Calculated properties

| compound | symmetry | system | functional | remark | result |
|---|---|---|---|---|---|
| rutile titanium dioxide | - | interstitial Ar atom (Ar_i) | DD-RSH-CAM | the carriers may be the host's own; a lower state may be missing; the guest may have taken a host atom's site; this method missed its lab check | most positive stable charge state 2 e |
| 2H-tungsten diselenide | - | interstitial C atom (C_i) | DD-RSH-CAM | a lower state may be missing; this method missed its lab check | most positive stable charge state 0.00 e; q_min (lowest stable charge state) -2 e |
| zircon (ZrSiO4) | - | P atom occupying a Zr lattice site (P_Zr) | DD-RSH-CAM | this method missed its lab check | most positive stable charge state 1 e |
| cubic yttria | Ia-3 | Sr atom occupying an Y lattice site (Sr_Y), substitutional site 8a, coordination number 6 with O ligands, mean bond length at the site 2.28 Å | DD-RSH-CAM | a lower state may be missing; the carriers may be the host's own; a charge may not be stable; a further charge may be stable; this method missed its lab check | most positive stable charge state 1 e |
| YAl3N4 | Cm | As atom occupying a N lattice site (As_N), ordered alloy, Wyckoff position 2a, coordinated by 4 Al at an average distance of 2.02 Å | DD-RSH-CAM | a lower state may be missing; a further charge may be stable; the carriers may be the host's own; a charge may not be stable | most positive stable charge state 4 e |
| fluorite calcium fluoride | - | Li atom occupying a Ca lattice site (Li_Ca) | r2SCAN with HSE06 band edges | the carriers may be the host's own; a charge may not be stable; this method missed its lab check | most positive stable charge state 1 e |
| vacancy of B beside an adatom of H in free-standing monolayer h-BN | - | - | dielectric-dependent range-separated hybrid r2SCAN | - | maximum stable charge state 0.00 e; q_min (stable charge states) -2 e |
| zinc blende indium phosphide | - | I atom occupying a P lattice site (I_P) | r2SCAN+rVV10 with HSE06 band edges | - | most positive stable charge state 2 e; q_min (lowest stable charge state) 0.00 e |
| fluorite cerium dioxide | - | Y atom occupying a Ce lattice site (Y_Ce) | DD-RSH-CAM | this method missed its lab check | most positive stable charge state 3 e; q_min (lowest stable charge state) -1 e |
| zinc blende cadmium sulphide | F-43m | F atom occupying a S lattice site (F_S) | DD-RSH-CAM | this method missed its lab check | most positive stable charge state 1 e; q_min (lowest stable charge state) 0.00 e |
| 3C-silicon carbide | - | interstitial Zn atom (Zn_i) | r2SCAN with HSE06 band edges | a further charge may be stable; a lower state may be missing | most positive stable charge state 2 e; q_min (lowest stable charge state) 0.00 e |
| indium gallium zinc oxide (ZnInGaO4) | R3m | Na atom occupying a Ga lattice site (Na_Ga) | HSE06 | a further charge may be stable | most positive stable charge state 0.00 e; q_min (lowest stable charge state) -2 e |
| 1T-HfS2 | P-3m1 | interstitial B | HSE06 | a lower state may be missing; the guest may have taken a host atom's site; this method missed its lab check | most positive stable charge state 3 e |
| anosovite-type tantalum(V) nitride | - | B atom occupying a N lattice site (B_N), 4c site, 4-fold coordinated by tantalum, average site–Ta distance 2.14 Å | HSE06 | a lower state may be missing; a further charge may be stable | most positive stable charge state 6 e |
| rhombohedral molybdenum disulphide | - | interstitial F atom (F_i) | r2SCAN+rVV10 with HSE06 band edges | a lower state may be missing | most positive stable charge state 1 e; q_min (lowest stable charge state) -1 e |
| alpha-tin monoxide | - | La atom occupying a Sn lattice site (La_Sn) | r2SCAN+rVV10 with HSE06 band edges | a further charge may be stable; this method missed its lab check | most positive stable charge state 1 e; q_min (lowest stable charge state) 0.00 e |
| m-zirconium dioxide | - | interstitial Fe atom (Fe_i) | DD-RSH-CAM | a lower state may be missing; a further charge may be stable; this method missed its lab check | most positive stable charge state 4 e; q_min (lowest stable charge state) -2 e |
| aluminum antimonide (AlSb) | F-43m | interstitial Mo atom (Mo_i) | HSE06 | a lower state may be missing; a charge may not be stable; this method missed its lab check | most positive stable charge state 2 e |
| Al7BN8 | Cm | P on B's site, an ordered alloy | r2SCAN with HSE06 band edges | a further charge may be stable | most positive stable charge state 2 e; q_min (lowest stable charge state) -2 e |
| α-silicon nitride | P31c | interstitial Mg atom (Mg_i) | r2SCAN with HSE06 band edges | a further charge may be stable; a lower state may be missing | most positive stable charge state 2 e; q_min (lowest stable charge state) 0.00 e |
| vanadium on Mo's site beside a vacancy of Te in free-standing monolayer 2H-MoTe2 | - | - | dielectric-dependent range-separated hybrid r2SCAN | - | maximum stable charge state 1 e; q_min (stable charge states) -2 e |
| HfZrO4 | P21 | Ge on Hf's site, an ordered alloy | HSE06 | the carriers may be the host's own; a charge may not be stable | most positive stable charge state 2 e |
| GeSi3 | P-4m2 | interstitial Cr, an ordered alloy | DD-RSH-CAM | a lower state may be missing; this method missed its lab check | most positive stable charge state 1 e; q_min (lowest stable charge state) 0.00 e |
| cubic gallium phosphide | - | Zr atom occupying a Ga lattice site (Zr_Ga) | r2SCAN with HSE06 band edges | this method missed its lab check | most positive stable charge state 1 e; q_min (lowest stable charge state) -1 e |